First-principles data

[DFT-r2SCAN] double perovskite Ca2ScSbO6: ion-clamped dielectric constant (r²SCAN) = 3.88
[DFT-r2SCAN] cubic radium neodymium tantalum oxide Ra2NdTaO6 (Fm-3m): ion-clamped dielectric constant (r²SCAN) = 4.35
[DFT-r2SCAN] trigonal Mg2Al2Se4S (P-3m1): ion-clamped dielectric constant (r²SCAN) = 5.20
[DFT-r2SCAN] LiBeP (P4/nmm): ion-clamped dielectric constant (r²SCAN) = 7.49
[DFT-r2SCAN] trigonal CaGe4O9 (P321): ion-clamped dielectric constant (r²SCAN) = 3.26
[DFT-r2SCAN] pyrochlore holmium titanate: ion-clamped dielectric constant (r²SCAN) = 5.41
[DFT-r2SCAN] Sr3La4O9 (Cc): ion-clamped dielectric constant (r²SCAN) = 4.20
[DFT-r2SCAN] AuGa5Te8 (P-42m): ion-clamped dielectric constant (r²SCAN) = 11.20
[DFT-r2SCAN] hexagonal barium lead oxide BaPb3O4 (P-62c): ion-clamped dielectric constant (r²SCAN) = 5.28
[DFT-r2SCAN] monoclinic Sb(BF4)F4 (P2_1/c): ion-clamped dielectric constant (r²SCAN) = 2.04
[DFT-r2SCAN] tetragonal lead titanium oxide (P4mm): ion-clamped dielectric constant (r²SCAN) = 5.94; vs measured: electronic permittivity 7 (300 K)
[DFT-r2SCAN] monoclinic YSiSe3 (P2_1/c): ion-clamped dielectric constant (r²SCAN) = 7.49
[DFT-r2SCAN] Mg2ScSbO6 (R3): ion-clamped dielectric constant (r²SCAN) = 3.67
[DFT-r2SCAN] orthorhombic potassium platinocyanide (Pccn): ion-clamped dielectric constant (r²SCAN) = 2.94
[DFT-r2SCAN] monoclinic bismuth molybdenum oxide Bi14Mo5O36 (C2): ion-clamped dielectric constant (r²SCAN) = 5.34
[DFT-r2SCAN] tetragonal strontium lead selenide SrPbSe2 (P4/mmm): ion-clamped dielectric constant (r²SCAN) = 10.16